First-principles data

Within r²SCAN, NbP2O7 in P21 is found to have a mean Nb on-site force constant of 438 N/m, a mean P on-site force constant of 997 N/m and a mean O on-site force constant of 365 N/m.
Within r2SCAN+U, Mg3Fe2O7 in Cmc21 is found to have a mean Mg on-site force constant of 149 N/m, a mean Fe on-site force constant of 366 N/m and a mean O on-site force constant of 191 N/m.